Computed values

* Sc<sub>4</sub>Co<sub>2</sub>Pt (space group R-3m): r2SCAN N(E<sub>F</sub>) with SOC 0.56 per eV per atom, atomization energy per atom with SOC 4.83 eV per atom
* Fr<sub>2</sub>NaTbBr<sub>6</sub> (space group Fm-3m): r2SCAN+rVV10 (remark: 4f levels left out) energy above the convex hull 0.0 meV per atom, volumetric mass density 5.13 g/cm3, DFT+SOC formation energy -2.082 eV per atom
* CuSe2O5 (space group Pbcn): r2SCAN shifted to the HSE06 gap n<sub>∞</sub> 2.02, ε<sub>∞</sub> 4.07, n at 589 nm 2.09, birefringence in the long-wavelength limit 0.065, birefringence at 589 nm 0.069, Abbe coefficient 17
* Y<sub>5</sub>Ge<sub>3</sub>O (space group P6<sub>3</sub>/mcm): r2SCAN shear elastic modulus 66.0 GPa, Young modulus 159 GPa, Poisson's ratio 0.21, volumetric mass density 5.82 g/cm3, incompressibility K 89.7 GPa, universal elastic anisotropy index 0.08
* RbAg<sub>2</sub>Be<sub>2</sub>F<sub>7</sub> (space group R32): r2SCAN m*<sub>DOS</sub> (electrons) 0.95 m0, effective density of states at the conduction band edge at 300 K 2.3e+19 cm^-3, energy separation to the next conduction band 3.91 eV, hole effective mass 31 m0, density-of-states mass m<sub>d</sub>* for holes 31 m0, N<sub>V</sub> (300 K) 4.3e+21 cm^-3
* MgNbIrZn (space group F-43m): r2SCAN shifted to the HSE06 gap direct absorption coefficient at 589 nm 76 per μm, limiting efficiency of a 0.5-micrometre-thick solar cell based on the direct absorption spectrum 21.7 %
* VTe<sub>4</sub>I (space group P-1): r2SCAN+rVV10 magnitude of e²qQ/h at the I site 457 MHz, maximum iodine nuclear quadrupole resonance (NQR) frequency 134 MHz
* Ba<sub>2</sub>Au<sub>3</sub>Zn<sub>5</sub> (space group Ibam): r2SCAN average volume per atom 22.4 Å3/atom
* (Br<sub>5</sub>)(AsF<sub>6</sub>) (space group C2/c): r2SCAN+rVV10 m<sub>e</sub>*[010] 5.3 m0, effective mass m<sub>n</sub>* for electrons 2° away from [10−1] 5.7 m0, effective mass m<sub>n</sub>* for electrons 9° away from [101] 31 m0
* ZnCrF5 (space group C2/c): HSE06 largest absolute integrated magnetization in any Cr atomic sphere 2.42 μB
* Fr<sub>6</sub>Co<sub>2</sub>O<sub>5</sub> (space group Cm): r2SCAN+U+rVV10 shifted to the HSE06 gap computed offset of the absorption onset above the band gap 0.62 eV, direct optical absorption onset E<sub>onset</sub> at 10 μm⁻¹ 3.77 eV, direct absorption coefficient at 589 nm 0.011 per μm, limiting efficiency of a 0.5-micrometre-thick solar cell based on the direct absorption spectrum 7.1 %
* Ag<sub>2</sub>(PF<sub>6</sub>)F<sub>2</sub> (space group P-3m1): r2SCAN average spin moment per Ag atom including induced moments 0.49 μB